Simulation summary

compound; space group; system; theory; remark; result
amorphous TiO₂ with 4.1×10¹⁴ OH/cm²; -; reaction O-H* + Ru(C6H6)(chd) → O-Ru(C6H6)(chd·H)* (Ru(C6H6)(chd) = (benzene)(1,3-cyclohexadiene)ruthenium), A = 1.46 nm² per cell; optB88-vdW//r2SCAN+rVV10; "r2SCAN+rVV10 missed its lab check on barriers; a lower path may exist; one patch of a glass that a learned potential made"; "transition-state energy relative to the adsorbed state 0.48 eV; TS energy relative to separated reactants -0.80 eV"
pristine β-Si₃N₄(0001); -; "surface Si atom (bonded to 3 N, and to F of the adsorbate; 0.2 Å below the adsorbate-free surface's top heavy atom; one of 3 alike) beside reacted WF6 (split into F4W (on N and Si) and 2 × F (on Si)), at a coverage of 0.67/nm²"; r2SCAN ΔSCF on r2SCAN+rVV10 geometries; "its lab check passed, but had no case like this; the surface is metastable, as it has a lower form; other products may be lower"; "Si 2p3/2 core ionization energy (relative to the vacuum level of the surface with no adsorbate, calibrated using one experimental peak) 107.40 eV; Si 2p3/2 binding energy shift relative to the substrate peak 0.59 eV; initial-state Si 2p3/2 chemical shift referenced to the substrate signal 0.27 eV; final-state (screening) contribution to the Si 2p3/2 binding energy shift from the substrate line 0.32 eV"
H-terminated Si₀.₅Ge₀.₅(100)-(2×1) surface with one H per dimer atom; -; etch step H(g) → H (on its neighbour Si), with the surface's Si-Si parted (the first reaction of H• near the Ge-Si dimer bond of (*Ge)2(*SiH)GeH), surface area of 1.22 nm² per cell; HSE06-D3(BJ)//r2SCAN+rVV10 with a ωB97M-V cluster correction; "not checked against measurements; one random arrangement of the alloy"; ΔE from the separated reactants to the product -1.01 eV
Al3Y; P63/mmc; stoichiometric crystal; RPBE + transition-state theory with r2SCAN vibrations; "the same calculation in r2SCAN missed its lab check on diffusion in compounds; a lower path may exist"; "Ea of Al net-transport diffusivity (not tracer) at 300 °C, ⊥ c 3.15 eV; log10 of the mass-transport (not tracer) diffusion coefficient of Al in cm²/s at 100 °C in the basal plane -41.5; log10 of the mass-transport (not tracer) diffusion coefficient of Al in cm²/s at 300 °C in the basal plane -26.7; log10 of the mass-transport (not tracer) diffusion coefficient of Al in cm²/s at 400 °C in the basal plane -22.5"
B- and P-doped silica glass with B:P:Si = 3:2:14 (simulated as Si₂₈B₆P₄O₇₅); -; reaction P-O + H2 → P-H + H-O of one molecule with one P-O bond, one typical scissile bond of 1.56 Å, first coordination shell of the attacked P: 4 O, of the leaving O: 1 P and 1 Si subtending 147°; r2SCAN+rVV10; "the glass is a bond-switching model; the highest of 2 saddles; the H passes by way of another atom; a higher saddle may lie on the way"; change in zero-point energy from the isolated gas molecule and empty glass to the transition state 0.14 eV
gaseous GeMe3(CH2Ph)⁺; -; doublet, cation of: (benzyl)trimethylgermane; ωB97X-D3(BJ); -; zero-point energy EZP 6.255 eV
gas-phase conversion of Ru(trimethylenemethane)(CO)₂ to Ru(SiH₃)₂(trimethylenemethane)(CO)₂ by oxidative addition of Si₂H₆; -; tmm: trimethylenemethane; ωB97X-D3(BJ); -; "activation entropy at 298 K and 1 bar relative to the separated reactants on the singlet surface -173.9 J/(mol K); ZPE(TS) − ΣZPE(isolated reactants) for the singlet path 6.3 kJ/mol"
bixbyite indium oxide; Ia3̄, cubic; gallium–nitrogen defect pair (Ga(In)–N(O)), C1 geometry, q = -1; RPBE at r2SCAN's lattice; -; d(N–Ga) at the defect 1.974 Å